DFT results

DFT-PBE run on MoCo2Al (space group P4/mmm, #123) finished: lattice parameter a = 2.719 angstrom, c-axis length = 6.623 angstrom, density = 8.166 g/cm3, avg. NN distance rNN = 2.499 angstrom
DFT-PBEsol run on WNb2VO8 (space group Pm, #6), ε_[100] = +3%, uniaxial finished: lattice parameter a = 4.962 angstrom, lattice constant b = 2.840 angstrom, c-axis length = 9.445 angstrom, density = 6.844 g/cm3, avg. NN distance rNN = 1.976 angstrom, shortest center-to-vertex distance in the O coordination polyhedron = 1.910 angstrom
DFT-PBEsol run on TiNbCl6 (space group Fm-3m, #225), at 1 GPa finished: lattice parameter a = 9.470 angstrom, density = 2.764 g/cm3, avg. NN distance rNN = 2.356 angstrom, shortest center-to-vertex distance in the Cl coordination polyhedron = 2.352 angstrom, maximum distance from Cl to its first-shell neighbors = 2.383 angstrom, relative change in volume ΔV/V0 = -1.630 %
DFT (LDA) run on BaCaF2Cl2 (space group P4mm) finished: lattice parameter a = 4.038 angstrom, c-axis length = 6.887 angstrom, density = 4.233 g/cm3, avg. NN distance rNN = 2.592 angstrom, shortest center-to-vertex distance in the F coordination polyhedron = 2.351 angstrom, maximum distance from F to its first-shell neighbors = 3.004 angstrom
DFT-PBE run on Zr2Co3Ge (space group P6_3/mmc, #194) finished: lattice parameter a = 5.056 angstrom, c-axis length = 7.754 angstrom
DFT-PBEsol run on Bi2TaNbO8 (space group Pm, #6), ε_[100] = -3%, uniaxial finished: lattice parameter a = 4.423 angstrom, lattice constant b = 3.213 angstrom, c-axis length = 11.47 angstrom, density = 8.347 g/cm3, avg. NN distance rNN = 2.049 angstrom, shortest center-to-vertex distance in the Ta coordination polyhedron = 1.902 angstrom
DFT-r2SCAN run on β-Cu2HgI4 finished: lattice parameter a = 6.087 angstrom, c-axis length = 12.62 angstrom, density = 5.933 g/cm3, avg. NN distance rNN = 2.647 angstrom, shortest center-to-vertex distance in the I coordination polyhedron = 2.613 angstrom, maximum distance from I to its first-shell neighbors = 2.853 angstrom; vs observed: a = 6.08, c = 12.218 Å (β), density 6.116 g/cm³ (tetragonal (red))
PBE+U run on Ca3MnSi2O8 (space group C2/c, #15) finished: lattice parameter a = 9.643 angstrom, lattice constant b = 5.351 angstrom, c-axis length = 13.76 angstrom, β (conventional cell) = 92.70 °